DFT results

rhombohedral GeLi$_{2}$O$_{6}$Te in R3, no. 146, (11$\bar{2}$0) plane strained biaxially by -1.5%
functional: PBE+D3(BJ)
remark: doubtful
hole effective mass (harmonic mean over directions): 1.948 m0

monoclinic Br$_{6}$Cs$_{5}$Rb in P2/m, no. 10, ε_[100] = -2.4%, uniaxial
functional: DFT (PBE)
remark: doubtful
hole effective mass (harmonic mean over directions): 1.379 m0